| Crystal | Space group | System | Functional | Remark | Result |
|---|---|---|---|---|---|
| thermal-mode ALD of Mo5Si3, step 1 MoBr4, step 2 SiCl4, step 3 H2, on the Si-terminated Mo5Si3(110) growth surface | - | doses: 10 Pa for 2 s then 100 Pa for 10 s then 100 Pa for 10 s, with 5 s purges | a mean-field microkinetic model on optB88-vdW//rev-vdW-DF2 (worse than guessing on published processes) | this model missed its lab check; growth from the precursor alone may be false; some by-products' volatility is assumed; self-limited growth, off the film's composition; the outcome rests on a by-product's vapour pressure, which is very unsure | net per-cycle Mo growth at 400 °C 0.32 atoms/nm²; net per-cycle Si growth at 400 °C 0.11 atoms/nm² |
| ZnSe | - | Al at the Zn position next to N at the Se position, charge 0, atom: Al with 1 N at 1.85 Å and 3 Se at 2.48 Å, part of the defect | r²SCAN ΔSCF | such values missed their lab check, which had only other elements | Al 2p XPS chemical shift vs. Al on the Zn site (q = +1) -0.62 eV; initial-state Al 2p binding-energy shift with respect to the Al_Zn defect with charge +1 -0.77 eV; final-state relaxation contribution to the Al 2p BE shift (reference: Al on the Zn sublattice at charge +1) 0.15 eV |
| hexagonal wurtzite Al0.75Y0.25N(0001) slab between the Hf-terminated (111) surfaces of two HfN electrodes shorted together | - | 8-cation-plane alloy slab with ordered zigzag chains of the minor cation, HfN in the NaCl structure epitaxially strained to the slab, atomically abrupt contacts, no domain walls | PBEsol with a finer k-mesh on r²SCAN+rVV10 geometries | the same calculation in r2SCAN+rVV10 missed its lab check; includes any change in the interface's bonding | change in electron barrier height on polarisation reversal (pointing away from the electrode minus towards it) -0.48 eV |
| product complex of the gas-phase abstraction Al(CH3CH(CH3)O)(CH3)2 + NH2 → Al(CH3CH(CH3)O)(CH2)(CH3) + NH3 | - | multiplicity = 2 | ωB97X-D3(BJ) | - | distance between the C and H atoms whose bond is broken in the reaction 3.12 Å; C-H Mayer bond order (bond broken by the reaction) 0.00; distance between the N and H atoms that become bonded in the reaction 1.01 Å; Mayer bond index of the N-H bond that the reaction creates 0.96 |
| inward diffusion of N at the Mo(111) surface | - | the most weakly bound atom of an adsorbed layer of 9.7 N atoms/nm² (5 per cell), with the others left on the surface, from its most stable site up to 2.15 Å deep to that 2.15 to 4.3 Å deep | rev-vdW-DF2 + harmonic transition-state theory | not checked against measurements; the layer reconstructs the surface, and other reconstructions may be lower; metastable, as a structure with one of the layer's atoms under the surface lies lower; a whole plane shifted sideways, so it may depend on the slab's size; a lower minimum on the outer side makes the barrier from there higher; the saddle leads to a state with another adatom moved | lg(k/s⁻¹) at 200 °C -0.3; lg(k/s⁻¹) at 300 °C 2.1; lg(k/s⁻¹) at 400 °C 3.7 |
| an adatom of Mn on free-standing monolayer 2H-WS2 | - | - | r²SCAN+rVV10 | such values missed their lab check | E(+/2+) - E_VBM -0.66 eV; E_CBM - E(+/2+) 2.63 eV; (+2/+1) charge transition level relative to the vacuum level -6.61 eV; E(0/+) - E_VBM 1.45 eV; E_CBM - E(0/+) 0.52 eV; (+1/0) charge transition level relative to the vacuum level -4.50 eV |
| a-InGaZnO4 terminated by OH at an areal density of 6.9 nm⁻² | - | band of the Ga-O stretch of OH bonded to Ga (one mode per cell) at the reacting site before the step O-H* + O-Si(SiCl3)Cl2* → (O)2Si(SiCl3)Cl* + HCl (earlier: Si2Cl6 binds at O-H and loses Cl as HCl; SiCl3 = trichlorosilyl), 1.2 nm² surface cell | PBEsol | not checked against measurements; one small patch, and a learned potential made the glass | absolute IR intensity A per cell (E-field perpendicular to the surface) 4.8 km/mol |
| amorphous phase of In-Ga-Zn-O with 3:1:1 cation stoichiometry | - | O atom (bonded to 2 In and 1 Ga; to 1 In and 1 Ga without the defect; 3.63 Å from the defect) at an O vacancy (charge 0; the missing O was bonded to 4 In; nearest metals In at 1.8 Å, In at 1.9 Å, In at 2.3 Å, In at 2.8 Å and Zn at 3.8 Å) | HSE06 on r²SCAN geometries | such values missed their lab check; a learned potential made the glass; the structure isn't a minimum in HSE06; includes a lasting rearrangement of the glass | C_Q (e²qQ/h) of ¹⁷O 5.31 MHz |
| gas-phase dissociation La(NH2)(NMe2)2 → La(NMe2)2 + NH2 | - | - | B2GP-PLYP-D3(BJ)//ωB97X-D3(BJ) | not checked against measurements | bond cleavage energy at 0 K 3.93 eV |
| bare Cu2O(111) | - | reaction CuCl(PMe3)* + PMe3(g) → CuCl(PMe3)2* at a top Cu atom (originally bonded to 1 O), 1.24 nm² cell | HSE06-D3(BJ)//r²SCAN+rVV10 | not checked against measurements; a state may be metastable; its electronic state is in doubt | reaction energy of ligand uptake -1.23 eV |
| reaction C2H6* → 2 CH3* on Al/Cu-terminated θ-CuAl2(101) | - | - | harmonic transition-state theory on optB88-vdW//rev-vdW-DF2 | the same calculation in rev-vdW-DF2 missed its lab check on barriers | log₁₀ of the forward rate constant kf (s⁻¹) at 200 °C -11.6; log₁₀ of the forward rate constant kf (s⁻¹) at 300 °C -7.3; log₁₀ of the forward rate constant kf (s⁻¹) at 400 °C -4.3; log10 of the backward rate constant in site⁻¹ s⁻¹ at 300 °C and unit coverages -7.7; log10 of the reactive sticking coefficient at 300 °C -19.0 |
| rhombohedral BaTiO3 | R3m | vanadium at the Ti position | r²SCAN with HSE06 band edges | less sure for a partly filled d or f shell; the host's gap is unsure; this method missed its lab check | E(0/+) - E_VBM 2.52 eV; E_CBM - E(0/+) 1.44 eV; E(-/0) - E_VBM 2.79 eV; E_CBM - E(-/0) 1.17 eV; E(2-/-) - E_VBM 3.10 eV; E_CBM - E(2-/-) 0.86 eV |
| hydrogenated amorphous silicon, with 10% H (modelled as H12Si108) | - | reaction Si-Si + H2S → Si-SH + H-Si of one molecule with one Si-Si bond, at one 2.41 Å bond picked as typical, with the attacked Si bonded to 4 Si, and the leaving Si to 4 Si at angles of 90°, 107° and 118° to the bond | PBE0-D3(BJ) on r²SCAN+rVV10 geometries | not checked against measurements; a learned potential made the glass; some cells of the glass have a lower form | energy of the unreacted molecule adjacent to the bond vs. the isolated molecule and guest-free glass 0.04 eV |
| monoclinic HfO2 | P21/c | W on Hf's site next to a vacancy of Hf, net spin 0 μB at charge -2 and 1 μB at charge -3 | r²SCAN + one-dimensional multiphonon theory with HSE06 coupling | such values missed their lab check badly, and real capture can be far faster | direct multiphonon electron capture cross-section at 300 K, charge state -2 1.1e-19 cm² |
| bare Ir(111) surface | - | ordered monolayer of the alcohol C18H38O (R-OH → RO* + ½ H2, R = octadecyl), grafting density 3.93 molecules/nm², 1 per simulation cell | BEEF-vdW on rev-vdW-DF2 geometries | this kind of calculation missed its lab check; such changes were mostly too negative | change in work function after coating (Δφ) -1.09 eV |
| excess fluorine atom in a-Ti42Si8N50 | - | ensemble average over cells, strongest binding site half occupied when equilibrated with ideal F2 gas | PBEsol on rescaled r²SCAN geometries | not checked against measurements; a most stable site has a host atom moved to another place, and a lower one may have been missed; a learned potential made the glass | log10 of the gas pressure in bar at 25 °C -142.7; log10 of the gas pressure in bar at 100 °C -112.4; log10 of the gas pressure in bar at 400 °C -58.6 |
| a-InGaO (In:Ga = 1:5) | - | Ga atom (neighbours O at 1.90, 1.91, 1.97, 2.00 and 2.03 Å; H at 2.02 Å; nearest metal Ga at 2.81 Å; 1.86 Å from the defect) at an O vacancy holding one H (charge 0; as H on metal; the missing O was bonded to 3 Ga; nearest metals Ga at 1.9 Å, Ga at 1.9 Å, Ga at 2.5 Å, Ga at 3.3 Å and Ga at 3.5 Å) | HSE06 on r²SCAN geometries | a learned potential made the glass; this form is never the stable one in HSE06 | l = 0 component of the spin population in the atom's PAW augmentation sphere 0.004 electrons; p-orbital spin population in the atom's PAW sphere 0.004 electrons; l = 2 spin population in the atom's PAW augmentation sphere 0.002 electrons |
| AlN(10-10) with all Al on-top sites singly occupied by NH2 and all N on-top sites by H | - | band of the antisymmetric Al-N stretch of NH bonded to three Al (one mode per cell) at the reacting site after the step N-H* + Hf(NEtMe)4 → N-Hf(NEtMe)3* + HNEtMe, 0.9 nm² surface cell | PBEsol | not checked against measurements; the product may have lower forms; rough, from few k-points | infrared band strength per cell, summed over the two in-plane axes 230 km/mol |
| cubic ZnS | - | diffusion of interstitial Si, path: the lowest for long-range travel, charge 0 | r2SCAN | a rival form or path lies close; not checked against measurements | lowest principal value of the migration dipole tensor, P_saddle − ⟨P_ground⟩ with the ground state averaged over its orientations (positive when it dilates the lattice) -6.9 eV; intermediate principal component of the activation elastic dipole, saddle point minus orientation-averaged ground state (positive if it expands the crystal) -0.2 eV; largest eigenvalue of ΔPij = Pij(saddle) − ⟨Pij(ground state)⟩ averaged over orientations (positive for lattice expansion) 3.9 eV |
| otherwise unpassivated InN(10-10) surface | - | reaction OH* + H* → O* + H2(g) (elimination from an adsorbed fragment; the group's H leaves with the other site's H) at two bonded surface atoms (In-OH and N-H), 1.61 nm² supercell | RPBE//r²SCAN+rVV10 | not checked against measurements; a spin crossing wasn't calculated; its electronic state is in doubt; the path's product lies well above the lowest; the surface rearranged as it relaxed | ΔE‡_rev (adsorbed products) 0.34 eV |
| Mo/o-ZrO2/Mo stack in short circuit ((001)-oriented Pca2_1 film, (110)-oriented metal) | - | 8 cation planes thick, bcc Mo strained to fit the film, abrupt single-domain model, polarization counted from cubic fluorite, with 1/2 N added for each outermost cation at its top interface, polarized away from the top interface | LDA on r²SCAN+rVV10 geometries | not checked against measurements | Φn(top interface) − Φn(stoichiometric top interface) 0.10 eV |
| first transition state in the aqueous cleavage of the Si-O bond of Si(OH)3-OAl(OH)2(H2O) (a cluster model of a silicate of Al) by H3PO4 | - | 3 further explicit waters, etchant at 1 mol/L, associative path; at this point: Si-O forms and H transfer | B3LYP-D4/C-PCM | - | Si-O bond distance (bond to the leaving group) 1.678 Å; magnitude of the imaginary vibrational frequency 854 cm^-1; length of the forming Si–O bond 1.873 Å; ∠(forming bond, bond to LG) 90 ° |
| hexagonal La2O3 | P-3m1 | O interstitial, total magnetic moment 0 μB for q = 0 and 1 μB for q = -1, metastable configuration at q = 0 | DD-r²SCAN | a lower electronic state was found; one charge is never the lowest (negative U); from an extrapolated curve; such values missed their lab check | Franck–Condon energy EFC in final charge state -1, from the ground-state geometry of initial charge state 0 4.47 eV |
| one V atom on free-standing monolayer 1H-MoTe2 with O in place of one Te of the upper face | - | at its deepest site | r²SCAN+rVV10 | - | shortest V-Te distance 2.64 Å |
| an O vacancy near the interface of orthorhombic HfO2(100) on amorphous Al2O3 | - | 0.1 Å into the amorphous Al2O3 from interface 2, at a site bonded to 2 Al + 2 Hf | HSE06 | one site in one model; this method missed its lab check | Hubbard U of the defect level, U_eff, with q = 0 as the middle charge state 1.28 eV; Hubbard U of the defect level, U_eff, with q = -1 as the middle charge state 0.11 eV |
| Si–N scission of a water-solvated silicon nitride cluster (Si(OH)2F-NHSiH3) by H3PO4 in combination with the H3O⁺ cation | - | 3 extra explicit H2O, [preassociated etchant] = 1 M, associative mechanism | PBE0-D3(BJ)/SMD//B3LYP-D4 | this method missed its lab check; the change with temperature is unreliable; ωB97M-V's Si-N barriers are far below those from measured etch rates | log10 of the reaction rate per bond in 1/s from the Eyring equation at 80 °C with the preassociated etchant complex at 1 M 7.0; log10 of the reaction rate per bond in 1/s from the Eyring equation at 160 °C with the preassociated etchant complex at 1 M 6.2 |
| a shorted capacitor of polar (Pca21) HfO2 (001) between W(110) electrodes | - | 8 cation planes thick, bcc W strained to fit the film, abrupt single-domain model, polarization counted from cubic fluorite, with 1/2 O removed for each outermost cation at its top interface, polarized toward the top interface, at the interface that the polarization points toward | r²SCAN+rVV10 | not checked against measurements; the film reconstructed here | density of atomic contacts across the interface between film-side O and electrode-side W 5.1 per nm²; smallest interatomic separation between film-side O and electrode-side W 2.15 Å; average length of interfacial contacts between O atoms of the film and W atoms of the electrode 2.20 Å; density of atomic contacts across the interface between film-side Hf and electrode-side W 33.1 per nm²; smallest interatomic separation between film-side Hf and electrode-side W 2.70 Å; average length of interfacial contacts between Hf atoms of the film and W atoms of the electrode 3.26 Å |
| Pt(acac)2-based thermal ALD of platinum on platinum (111) with SiH(CH3)3 as the reactant gas | - | doses: 10 Pa for 2 s then 100 Pa for 10 s, with 5 s purges, acac: acetylacetonate | a mean-field microkinetic model on r²SCAN+rVV10//rev-vdW-DF2 (worse than guessing on published processes) | this model missed its lab check; the model has no sink for the precursor's carbon, so any that stays limits growth; saturation is unsure, as dense layers rebuild the surface; unlimited, CVD-like growth from an endless supply of gas, with solid C favoured | net per-cycle Pt growth at 400 °C 0.24 atoms/nm² |
| an SnS-type monolayer of SnTe | - | at +2% strain along the zigzag axis with the other axis held, in a form that is relaxed from a start with the two planes slid opposite ways, and the metals close together between the chalcogens, on the polar form's lattice | PBEsol | not checked against measurements; the gap closes, so it's sensitive to the k-mesh; it has no polar well | energy relative to the polar phase 290.50 meV per 4-atom cell |
| vitreous As2Se3 | - | one CO2 molecule, deepest energy well in a single cell, centered 2.96 Å from the closest atom of the undisturbed matrix, with a closest contact of 3.15 Å between O and As | r²SCAN+rVV10 | not checked against measurements; a learned potential made the glass | gas insertion energy E_ins (w.r.t. the free gas, negative for binding) -0.46 eV; E_sol(with ZPE) − E_sol(without ZPE) 0.02 eV |
| orthorhombic TiSi2 | Cmcm | Co diffusing by the vacancy mechanism, substituting for Ti, with an Ti vacancy partner, cell setting a < c < b | PBEsol on r²SCAN geometries | not checked against measurements | solute–vacancy binding energy (positive = attractive) 0.10 eV |
| reaction Ru(CH2CHCHCH2)(PhEt)* + O* → Ru(PhEt)* + CH2CHCHCH2O* on Ru(10-15) | - | PhEt: ethylbenzene | harmonic transition-state theory on r²SCAN+rVV10//rev-vdW-DF2 | the same calculation in rev-vdW-DF2 missed its lab check on barriers; an adsorbate's ring lies on the surface, and has nearly left its metal; only an estimate, as no saddle converged | log10 of the backward rate constant in site⁻¹ s⁻¹ at 300 °C and unit coverages -2.9 |